First-principles data

* C6H5OF (P21, no. 4): r2SCAN+rVV10 average atomic basin volume of carbon from Bader analysis 10.3 Å³, average atomic basin volume of hydrogen from Bader analysis 5.3 Å³, average atomic basin volume of oxygen from Bader analysis 15.5 Å³, average atomic basin volume of fluorine from Bader analysis 15.3 Å³
* Zr6TiAs2 (P-62m): r2SCAN average volume per atom 20.5 Å3/atom
* Ba2ScSb2 (Ibam, no. 72): r2SCAN+rVV10 maximum integrated spin magnetization within an atomic sphere 0.44 μB
* C14H2F10N2O2 (P21/c, no. 14): r2SCAN+rVV10 hull distance 290 meV per atom, crystal binding energy relative to isolated atoms 5.32 eV/atom, theoretical density 2.12 g/cm^3